Simulation summary

According to HSE06, VCu (P4/mmm) (lattice fixed to that of VNi) has an electronic density of states near the Fermi level (within about 0.2 eV) of 0.682 states/eV per atom and an average electron speed at the Fermi level of 5.219 10⁵ m/s.
At the PBEsol level, AuVS2 (R-3m) (external pressure of 5 GPa) shows an electronic density of states near the Fermi level (within about 0.2 eV) of 0.413 states/eV per atom and an average electron speed at the Fermi level of 3.896 10⁵ m/s.
According to HSE06, Ca6Cd2N (Fm-3m) ((111) biaxial strain, ε = +1%) has an electronic density of states near the Fermi level (within about 0.2 eV) of 0.575 states/eV per atom, a total energy per atom referenced to zero strain of 1.267 meV per atom and an average in-plane stress (tensile positive) of 0.680 GPa.
At the N12 level, Ag5Zn3 (P2/m) shows an electronic density of states near the Fermi level (within about 0.2 eV) of 0.243 states/eV per atom.
According to TM, Be5Fe (F-43m) (under uniaxial strain of +3% in the [001] direction, other dimensions fixed) has an electronic density of states near the Fermi level (within about 0.2 eV) of 0.496 states/eV per atom, a spin polarization near EF of -70.13 %, a largest on-site spin moment of 1.566 μB, a total energy per atom referenced to zero strain of 5.954 meV per atom and a uniaxial stress (tension positive) of 8.042 GPa.
According to MVS, AsSe (F-43m) (external pressure of 4.5 GPa) has an electronic density of states near the Fermi level (within about 0.2 eV) of 0.565 states/eV per atom and an average electron speed at the Fermi level of 7.952 10⁵ m/s.
At the LDA level, Fe2ZnSi (P4/mmm) shows an electronic density of states near the Fermi level (within about 0.2 eV) of 0.937 states/eV per atom, an average electron speed at the Fermi level of 2.777 10⁵ m/s, a spin polarization near EF of -60.63 %, a largest on-site spin moment of 0.650 μB, a magnetocrystalline anisotropy energy (positive for an easy axis) of 0.025 meV per atom and a uniaxial magnetocrystalline anisotropy constant Ku (positive for easy axis) of 0.361 MJ/m³.
At the TPSS level, Ti3NiRh2 (P4/mmm) shows an electronic density of states near the Fermi level (within about 0.2 eV) of 1.291 states/eV per atom.
According to r²SCAN+rVV10, TiSn2Se6 (R-3) has an electronic density of states near the Fermi level (within about 0.2 eV) of 0.194 states/eV per atom.
At the BLYP level, TaCoNiPt (F-43m) shows an electronic density of states near the Fermi level (within about 0.2 eV) of 0.702 states/eV per atom and an average electron speed at the Fermi level of 2.950 10⁵ m/s.
According to PBEsol, HfPdSb (P-62m) ((0001) biaxial strain, ε = -0.5%) has an electronic density of states near the Fermi level (within about 0.2 eV) of 0.752 states/eV per atom, a total energy per atom referenced to zero strain of 0.589 meV per atom and an average in-plane stress (tensile positive) of -0.789 GPa.
At the MS-B86bl level, CrRh4 (I4/m) ((001) biaxial strain, ε = -2%) shows an electronic density of states near the Fermi level (within about 0.2 eV) of 0.902 states/eV per atom, a spin polarization near EF of 28.03 % and a largest on-site spin moment of 2.466 μB.
At the LDA level, Sr2HfNbSe6 (P4/mmm) shows an electronic density of states near the Fermi level (within about 0.2 eV) of 0.295 states/eV per atom.
According to WC, NpSe2 (P4/nmm) has an electronic density of states near the Fermi level (within about 0.2 eV) of 2.110 states/eV per atom, a spin polarization near EF of 90.48 % and a largest on-site spin moment of 3.611 μB.
According to r2SCAN, AgZn5 (Cmmm) (uniaxial strain ∥ [010]: -0.75%) has an electronic density of states near the Fermi level (within about 0.2 eV) of 0.279 states/eV per atom, a total energy per atom referenced to zero strain of 0.268 meV per atom and a uniaxial stress (tension positive) of -0.791 GPa.
According to HSE06, TiNbN2 (P4/mmm) (+1.6% biaxial strain in the (001) plane, other dimensions held) has an electronic density of states near the Fermi level (within about 0.2 eV) of 0.344 states/eV per atom, an average electron speed at the Fermi level of 10.57 10⁵ m/s and an average in-plane stress (tensile positive) of 12.41 GPa.
According to BLYP, TaPt5 (C2/m) has an electronic density of states near the Fermi level (within about 0.2 eV) of 0.718 states/eV per atom.
At the r2SCAN level, Ti2MnCoSb2 (R3m) (remark: doubtful) shows an electronic density of states near the Fermi level (within about 0.2 eV) of 0.209 states/eV per atom, a spin polarization near EF of -40.43 % and a largest on-site spin moment of 2.774 μB.
At the HSE06 level, Mn2CSb (P6_3/mmc) shows an electronic density of states near the Fermi level (within about 0.2 eV) of 0.377 states/eV per atom, a spin polarization near EF of 27.00 % and a largest on-site spin moment of 3.974 μB.
According to HSE12, SbPSe (P4/nmm) (remark: doubtful) has an electronic density of states near the Fermi level (within about 0.2 eV) of 0.315 states/eV per atom.
According to r²SCAN-L, BaIrF6 (R-3m) has an electronic density of states near the Fermi level (within about 0.2 eV) of 0.764 states/eV per atom, a spin polarization near EF of -99.01 % and a largest on-site spin moment of 0.671 μB.
At the PBEsol+U+SOC level, half-Heusler ErNiBi shows an electronic density of states near the Fermi level (within about 0.2 eV) of 0.067 states/eV per atom, a largest on-site spin moment of 2.845 μB and a maximum absolute local orbital moment of 3.420 μB.
At the r2SCAN level, CaTl2Po4 (I4/mmm) shows an electronic density of states near the Fermi level (within about 0.2 eV) of 0.487 states/eV per atom.
At the PBEsol level, Zr4ZnC2Bi (P-6m2) ((10-10) biaxial strain, ε = -1%) shows an electronic density of states near the Fermi level (within about 0.2 eV) of 0.578 states/eV per atom, a total energy per atom referenced to zero strain of 2.444 meV per atom and an average in-plane stress (tensile positive) of -2.118 GPa.
At the LDA level, Ni2Ag2In5Bi (P3m1) (external pressure of 1 GPa) shows an electronic density of states near the Fermi level (within about 0.2 eV) of 0.457 states/eV per atom.
According to PBEsol, PtAgNi2Al4 (Amm2) (lattice fixed to that of PtCoNi2Al4) has an electronic density of states near the Fermi level (within about 0.2 eV) of 0.289 states/eV per atom.
At the LDA level, TiMo2Se6 (P3m1) shows an electronic density of states near the Fermi level (within about 0.2 eV) of 0.205 states/eV per atom.
At the HSE06 level, CrFeCo4Al2 (R-3m) shows an electronic density of states near the Fermi level (within about 0.2 eV) of 0.425 states/eV per atom, a spin polarization near EF of -33.46 % and a largest on-site spin moment of 3.176 μB.
According to EV93, CoPt2Cu2Al (Fmm2) (external pressure of 3 GPa) has an electronic density of states near the Fermi level (within about 0.2 eV) of 0.812 states/eV per atom, a spin polarization near EF of -32.60 % and a largest on-site spin moment of 1.421 μB.
At the r2SCAN level, CuMg3O4 (R-3m) (lattice fixed to that of CdMg3O4) shows an electronic density of states near the Fermi level (within about 0.2 eV) of 0.535 states/eV per atom, a spin polarization near EF of -100 % and a largest on-site spin moment of 0.632 μB.
According to WC, ZrTa2Fe3 (P4/mmm) has an electronic density of states near the Fermi level (within about 0.2 eV) of 0.762 states/eV per atom, a spin polarization near EF of 62.00 % and a largest on-site spin moment of 0.936 μB.
At the PBEsol level, In3Ag2Co2Sb3 (P3m1) (-3.6% uniaxial strain along [1-100]) shows an electronic density of states near the Fermi level (within about 0.2 eV) of 0.537 states/eV per atom and a uniaxial stress (tension positive) of -2.238 GPa.